DFT (r2SCAN) run on Cr diffusion in bulk fcc Au (remark: this method missed its lab check) finished: Em(Cr_Au–V_Au) = 0.82 eV